When Cr2RuS5 (C2/c) is calculated with r2SCAN+rVV10, the average volume per atom is 16 A^3/atom.
When InMo3N5 (P3m1) is calculated with DFT-r2SCAN, the average volume per atom is 11 A^3/atom.